Computed values

r2SCAN gives the (110) surface of Zr4PtCu in P4/mmm (4.6 Å film) a work function of 3.82 eV. v2-sregTM predicts that a (001) slab of monoclinic Pd6Cu2Ge in C2/m, No. 12 (15.4 Å film) has a work function of 4.50 eV.